Computed values

cubic SnAgMg in F4̄3m, cubic was studied in vdW-DF, where its electronic density of states near the Fermi level (within about 0.2 eV) equals 0.357 states/eV per atom, its Fermi velocity averaged over the Fermi surface equals 9.834 10⁵ m/s, its ħω_p (directional average) equals 6.585 eV and its mean ρ_0 × λ over crystal directions equals 12.04 10⁻¹⁶ Ω m². Within PET-OMAD-S (machine-learned potential), tetragonal In₃BN₂P₂ in P4̄m2, tetragonal is found to have a volume of 16.5 Å^3/atom. Within r2SCAN, NaSnAs in P3m1 is found to have a harmonic mean of the directional hole effective masses of 0.407 m0. CdZn2SSe2 in Imm2 (on the lattice of MgZn2SSe2) was studied in r2SCAN, where its mean nearest-neighbour distance equals 2.411 Å and its ⟨d_NN⟩ (Cd site, 4-fold coordination) equals 2.555 Å.